DFT results

## CeHf7O16 in P-1
r2SCAN meta-GGA results
computed VBM–CBM gap: 2.30 eV

## Sn3BN3 in P63/m
r2SCAN meta-GGA results
total magnetic moment per atom: 0.00 μ_B/atom

## ScNbCoAl3 in P63mc
r2SCAN meta-GGA results
largest atom-resolved magnetic moment: 1.20 Bohr magnetons
saturation magnetization: 0.36 T
Fermi-level spin polarization magnitude: 18 %
ferromagnetic stabilization energy relative to the lowest competing magnetic order: 24 meV per magnetic atom

## BeCs2I4 in Pnma
r²SCAN+rVV10 results
compression modulus: 13 GPa

## (1 1 1) W4TaGeB2 surface in I4/mcm
r2SCAN meta-GGA results
E_surf: 2.76 J/m²

## Sn2SmO3Cl in P4/nmm
r²SCAN+rVV10 results
mass density: 6.42 g/cm^3
formation energy with respect to competing phases: 39 meV atom⁻¹

## Zn5OS4 in Cmc21
HSE06 hybrid DFT results
computed min. direct gap: 2.70 eV

## (10-11) Pd9Ni3Ti4 surface in P-6m2, spin polarization neglected
r2SCAN meta-GGA results
E_surf: 2.00 J/m²

## Nb4Sc3MgBa8O24 in Pm-3m
r2SCAN meta-GGA results
cell volume per atom: 13.9 Å³/atom

## AlGaCdSe4 in I-4
r²SCAN+rVV10 results
cell volume per atom: 25.5 Å³/atom

## (1 0 1) Ba4Sb2Te surface in Pbam
r²SCAN+rVV10 results
remark: perhaps lowered by a distortion
E_surf: 0.47 J/m²

## hexagonal Pd2Ge in P-62m
r2SCAN meta-GGA results
cell volume per atom: 15.1 Å³/atom

## AgTaO3 in R-3
HSE06 hybrid DFT results
computed VBM–CBM gap: 3.89 eV

## PtPdSe2 in P42/m
r²SCAN+rVV10 results
shear modulus: 31 GPa
E: 86 GPa

## Mg2PdO4 in P4122, Li on Mg's site
the study of a defect (r²SCAN+rVV10, against HSE06's band edges, with one trapped carrier's self-interaction removed) results
formation energy of the defect with the Fermi level at mid-gap, under growth conditions that favour it: 0.80 eV

## MgVOsIr in Pmma
r2SCAN meta-GGA results
cell volume per atom: 14.2 Å³/atom

## Fe3Ta in P63/mmc
r2SCAN meta-GGA results
enthalpy of formation: 0.15 eV atom⁻¹

## TlNiO3 in Pnma, (121) surface
r2SCAN meta-GGA results
E_surf: 0.96 J/m²

## (2 0 1) Sn5SrAs4 surface in P2/m
r2SCAN meta-GGA results
E_surf: 0.35 J/m²

## Ni4CsAs2 in Cmmm
r2SCAN meta-GGA results
compression modulus: 57 GPa

## aluminum arsenide (AlAs) in P63mc, As-site Ge (GeAs)
the study of a defect (r²SCAN+rVV10, against HSE06's band edges, with one trapped carrier's self-interaction removed) results
formation energy of the defect with the Fermi level at mid-gap, under growth conditions that favour it: 0.45 eV

## Ta3BiO9 in P21/m
r2SCAN meta-GGA results
shear modulus: 83 GPa
E: 202 GPa

## CsGe6Nb24Te24 in P2/m
r²SCAN+rVV10 results
compression modulus: 30 GPa

## (1 0 0) Mg4CuO5 surface in C2/m
r²SCAN+U results
ionization energy: 5.50 eV